Calculated properties

| Formula | System | Theory | Remark | Result |
|---|---|---|---|---|
| the gas-phase ligand exchange Mo(CH3)2F4 + Al(CH3)3 → Mo(CH3)3F3 + Al(CH3)2F | - | transition-state theory with Eckart tunneling on ωB97M-V//ωB97X-D3(BJ) | not checked against measurements; a lower saddle may exist; overstated, as the saddle lies below the reactants; the pair may be trapped as a complex | log10 of the high-pressure-limit rate constant (cm³ molecule⁻¹ s⁻¹) at 100 °C -12.5; log10 of the high-pressure-limit rate constant (cm³ molecule⁻¹ s⁻¹) at 200 °C -13.2; log10 of the high-pressure-limit rate constant (cm³ molecule⁻¹ s⁻¹) at 300 °C -13.7; log10 of the high-pressure-limit rate constant (cm³ molecule⁻¹ s⁻¹) at 400 °C -13.9 |
| Se-substituted In₂O₃ (Ia-3, 3.12% of In atoms replaced, dopant density 9.5×10²⁰ cm⁻³) | dopants: neutral and periodic, site neighbors: 6 O, lattice: undoped r2SCAN, site symmetry: 1, SOC: off | DFT (r2SCAN) | not checked against measurements; another form is close in energy, and other methods may prefer it | computed lowest in-gap impurity band centre, E − E_VBM 0.07 eV; computed E_min(IB) − E_VBM for the lowest in-gap impurity band 0.05 eV; computed lowest in-gap IB top above the VBM 0.090 eV; filling fraction of the lowest-lying in-gap impurity band 100 %; fraction on Se of the lowest impurity band in the gap 0.0 %; projection onto Se's neighbours of the lowest-lying in-gap impurity band 21 % |
| AbbA CbbC Ga₂SeTe homobilayer of GaSe-type layers, sequence Te-Ga-Ga-Se / Se-Ga-Ga-Te from the bottom up | site order: bottom to top, uppercase = anion | DFT (LDA) | not checked against measurements | E − E(AbbA BaaB) -14.94 meV per unit cell; spacing of the atomic planes bounding the van der Waals gap 2.884 angstrom; interlayer shear mode of rigid layers 17.8 cm-1; out-of-plane rigid-layer mode frequency 23.3 cm-1 |
| SiH₃CH₃* → CH₃* + SiH₃* on Co-precovered, Si-terminated CoSi₂(111) (5.4 Co/nm²) | in-plane cell area 1.12 nm² | harmonic transition-state theory on RPBE//rev-vdW-DF2 | only an estimate, as no saddle converged | log10 of the reaction probability per gas-surface collision at 300 °C -2.6 |
| α-cristobalite SiO₂(101) slab terminated by 4.9 single Si–OH groups per nm² of surface | etch step (*NH)SiF2(CH3) + HF(g) + NH3(g) → *NH2 + NH3(g) + SiF3(CH3)(g) (HF breaking the last Si-N back bond, with NH3 as the proton's relay), simulation cell of 1.63 nm² | r2SCAN+rVV10 | - | position of the slab's highest filled level prior to reaction, with the vacuum level set to zero -7.23 eV; vacuum-referenced lowest unoccupied eigenvalue of the slab prior to the step -1.21 eV; E_HOMO − E_vac of the slab (after the step, any gaseous product desorbed) -6.64 eV; lowest unoccupied energy level of the slab relative to vacuum after the reaction step and removal of any gaseous product -1.34 eV |
| the gas-phase abstraction Ru(Me-amd)2(CO)2 + CH3 → Ru(CH3NC(CH2)NCH3)(Me-amd)(CO)2 + CH4 | Me-amd: N,N'-dimethylacetamidinate | r2SCAN-D4//ωB97X-D3(BJ) | the same calculation in ωB97M-V missed its lab check on activation energies | ΔH‡ (298 K, doublet path, vs. separated reactants) 23.5 kJ/mol |
| aminated m-HfO₂(001) (3.8 μ-NH₂ nm⁻², 3.8 μ-OH nm⁻²) | F atom (bonded to Si, and to Hf of the surface) of intact adsorbed SiF4, surface coverage 0.95 nm⁻² | HSE06 ΔSCF on r2SCAN+rVV10 geometries | its lab check passed, but had no case like this; the surface is metastable, as it has a lower form | F 1s binding energy (referenced to the vacuum level of the adsorbate-free surface, calibrated to one measured line) 689.91 eV |
| amorphous In-Ga-Zn oxide (In:Ga:Zn = 3:1:1) | Zn atom (with a share of the trapped electrons; neighbours O at 1.96 and 2.06 Å; nearest metal Zn at 2.51 Å; 1.87 Å from the defect) at an O vacancy with one H 2.1 Å away (charge -1; as H on metal; the missing O was bonded to 1 In and 3 Zn; the metals nearest to the vacant site are Zn at 1.6 Å, Zn at 1.9 Å, In at 2.0 Å, Zn at 2.7 Å and Zn at 3.3 Å) | HSE06 on r2SCAN geometries | such values missed their lab check; a learned potential made the glass; it may ionize in a larger cell; metals trap two of the electrons, and in HSE06 such forms are almost never as stable as charge +1 | ⁶⁷Zn C_Q 37.9 MHz; electric-field-gradient (EFG) asymmetry η 0.59 |
| diamond (Fd-3m) with Te_C defects at a concentration of 1.4×10²¹ cm⁻³ (site fraction 0.781%) | periodic array of neutral dopants, at the undoped r2SCAN lattice, lowest competing form, site symmetry 3m | DFT (r2SCAN) | not checked against measurements | total-energy difference from the preferred dopant configuration with site point group 3m 0.21 eV; mean Te nearest-neighbour bond length 1.931 angstrom; shortest Te nearest-neighbor distance 1.901 angstrom; max. Te NN distance 2.022 angstrom; off-centre displacement of tellurium 0.14 angstrom |
| reaction Rh(cod)(Cp)* → Rh(cyclo[CCH2CH2CHCHCH2CH2CH])(Cp)* + H* on Rh(211) precovered with 7.9 O per nm² | 1.78 nm² cell, cod: 1,5-cyclooctadiene | optB88-vdW//rev-vdW-DF2 | the same calculation in rev-vdW-DF2 missed its lab check on clean surfaces' barriers; the surface itself rearranges; the layer rearranges into a higher form than its reference, and a lower one may exist; an adsorbate's ring lies on the surface, and has nearly left its metal; the barrier may be too high, as the path starts above the reactants' lowest state | activation energy from the adsorbed reactant 0.93 eV |
| near-interface oxygen interstitial in a-HfO₂/ML-MoS₂ | interface 2, depth 3.7 Å into a-HfO₂, CN(Hf) = 1 and CN(O) = 1 for charge +1, CN(Hf) = 3 for charge -2 | HSE06+D3(BJ) | one site in one model; its depth differs with its charge | total spin moment in charge state -1 1 μ_B; minimum bond length at the O atom (O–Hf bond), charge state -1 2.115 angstrom; intrinsic atomic orbital (IAO) partial charge of O in charge state -1 -0.68 e; peak single-atom spin from Hirshfeld population analysis, on O, in the -1 charge state 0.60 μ_B |
| amorphous In-Ga-Zn oxide (In:Ga:Zn = 2:1:1) | Zn atom (bonded to 6 O at 2.07 to 2.21 Å), defect-free, quenched sample 8 | LAK on r2SCAN geometries | such values missed their lab check; a learned potential made the glass | ⁶⁷Zn C_Q 8.5 MHz |
| gaseous SePhCl | name: chloro(phenyl)selenium | binary-encounter-Bethe (BEB) theory on G0W0 levels//ωB97X-D3(BJ) | this method missed its lab check | σ_max (total electron-impact ionization) 21.6 Å² |
| reaction HI* + O* → OH* + I* on Al/Cu-terminated η2-CuAl(001) (axes b < c < a) | - | RPBE//rev-vdW-DF2 | - | transition-state energy relative to the separately adsorbed reactants 0.36 eV |
| IGZO | struck O lattice atom, layered, ordered Ga/Zn sites, lattice constants b < a < c, 3 In + 1 Zn neighbours, 182 atoms, T = 0 K, PKA direction ≈3° from [1̄00], 30° from the nearest bond direction, impact parameter 1.1 Å on the In atom 1.9 Å along the path, single run with E_PKA = 17.2 eV | PBEsol on r2SCAN geometries | not checked against measurements; may be off, as a trajectory didn't conserve energy well; may depend on the k-points and the cell's size | excess potential energy ΔE_pot over the pristine lattice at the trajectory's highest-energy snapshot 11.73 eV |
| the gas-phase silylation Sc(N(CH3)2)3 + Si2H6 → Sc(N(CH3)2)2(SiH3) + SiH3N(CH3)2 | - | ωB97M-V//ωB97X-D3(BJ) | not checked against measurements | heat of reaction ΔH at 298 K 39.5 kJ/mol; Gibbs free energy of reaction at 100 °C and 1 bar 28.1 kJ/mol; Gibbs free energy of reaction at 200 °C and 1 bar 25.3 kJ/mol; Gibbs free energy of reaction at 300 °C and 1 bar 22.6 kJ/mol; Gibbs free energy of reaction at 400 °C and 1 bar 19.9 kJ/mol |